Mo (molybdenum) (Im-3m), adsorbed atomic Si on the (110) surface, bulk-terminated stepped (5 4 -1) surface, step edge along [1-11], terrace width 11.5 Å, one Si per 8.1 Å of step length, step site coordinated to 2 Mo at the foot of the step, 1 Mo on the terrace and 1 Mo at the step edge; GGA-PBEsol (remark: converged only to about 0.04 eV); work function change relative to the clean surface 0.09 eV
Rh (Fm-3m), solute In on the (111) surface, unreconstructed, with the B step (close-packed, with a triangular microfacet), on the vicinal (332) surface with terraces 12.3 Å wide, one In per 8.0 Å of step, with In in place of a top-layer Rh atom at the step's foot; GGA-PBEsol (remark: converged only to about 0.04 eV); work function change relative to the clean surface -0.03 eV